{"formula": "reaction Ru(cod)(CO)2* → Ru(CO)2* + cod* on Ru(0001)", "case": "cod: 1,5-cyclooctadiene", "xc": "harmonic transition-state theory on r²SCAN+rVV10//rev-vdW-DF2", "remark": "the same calculation in rev-vdW-DF2 missed its lab check on barriers; a much lower path may exist; DFT didn't follow the whole path; the saddle is mainly another motion than the bond's breaking", "log10 kf(200 °C) in s⁻¹": -4.3, "log10 kf(300 °C) in s⁻¹": -1.1, "log10 kf(400 °C) in s⁻¹": 1.3, "log10 of the reverse rate constant in s⁻¹ at 300 °C, per site at unit coverages": -4.5}